According to DFT (r2SCAN), orthorhombic Cr2SiB2 (Cmmm) has a computed band-gap energy of 0.00 eV. According to r2SCAN+rVV10, triclinic C13H16N4OS (P-1) has a computed minimum direct energy gap of 2.36 eV.